formula; symmetry; theory; result; observed
monoclinic Na3Ni2AlO6; C2/m; r2SCAN+U; "maximum local magnetic moment 1.01 μ_B; magnetisation μ0M 0.00 T; energy by which FM order is favored over the best competing order -5 meV per magnetic atom"; -
Cu2BeBS4; I-4; DFT-PBE; "density ρ 3.75 g/cm³; ΔE vs. competing phases 4 meV per atom; cohesive energy per atom 4.15 eV per atom; DOS at the Fermi level 0.76 per eV per atom"; -
monoclinic Os3As2P4; P2/m; DFT-r2SCAN; volume per atom 15.5 Å3/atom; -
Fe4SiO5(PO4)F; Pmn21; r2SCAN+U; net magnetization 0.00 Bohr magnetons per atom; -
triclinic Li2Mn2O5; P-1; r2SCAN+U; volume per atom 9.1 Å3/atom; -
cubic HfNbRu2; Fm-3m; DFT-PBE; "density ρ 11.90 g/cm³; ΔE vs. competing phases 22 meV per atom; cohesive energy per atom 7.19 eV per atom; DOS at the Fermi level 0.92 per eV per atom"; -
monoclinic Li2Si2O5; C2/c; DFT-r2SCAN; "density ρ 2.44 g/cm³; cohesive energy per atom 5.80 eV per atom"; Li2Si2O5 (Cc): density 2.454 g/cm³
orthorhombic BaPtO2; Cmcm; DFT-HSE06; net magnetization 0.00 Bohr magnetons per atom; -